Simulation summary

optB88-vdW//rev-vdW-DF2 run on CH3OH* decomposition to CH2OH* and H* on the (211) face of rhodium carrying 1.7 acetylacetonate groups per square nanometer, 1.78 nm² cell, acac: acetylacetonate (remark: the same calculation in rev-vdW-DF2 missed its lab check on clean surfaces' barriers; the barrier may be too high, as the path starts above the reactants' lowest state) finished: energy barrier for the surface reaction from the adsorbed initial state = 0.81 eV, activation barrier for the back reaction starting from separately adsorbed products = 0.84 eV
r2SCAN+rVV10//rev-vdW-DF2 run on N2O* decomposition to N2* and O* on the (0001) face of ruthenium carrying 2.5 acetylacetonate groups per square nanometer, 1.59 nm² cell, acac: acetylacetonate (remark: the same calculation in rev-vdW-DF2 missed its lab check on clean surfaces' barriers) finished: energy barrier for the surface reaction from the adsorbed initial state = 0.17 eV, activation barrier for the back reaction starting from separately adsorbed products = 2.74 eV, transition-state level on the energy profile, with the gas-phase reactant as zero = -1.49 eV
RPBE//rev-vdW-DF2 run on reaction Ir(C2H4)2(acac)* → Ir(CH3C(O)CC(CH3)O)(C2H4)2* + H* on Ir(111) precovered with 15.5 Zn per nm², 1.61 nm² cell, acac: acetylacetonate (remark: the barrier may be far too high, as the path may not begin at the reactant's lowest pose; the reactant is unbound in this method, so this means little) finished: energy barrier for the surface reaction from the adsorbed initial state = 2.64 eV
optB88-vdW//rev-vdW-DF2 run on bond scission of adsorbed SiH2I2 that gives SiH2I* and I* on molybdenum (111) (remark: the same calculation in rev-vdW-DF2 missed its lab check; it probably has a faster way to split; the saddle is mainly another motion than the bond's breaking; a reactant or product has no intact minimum; further bonds break past the saddle) finished: energy barrier for the surface reaction from the adsorbed initial state = 0.01 eV, transition-state level on the energy profile, with the gas-phase reactant as zero = -1.33 eV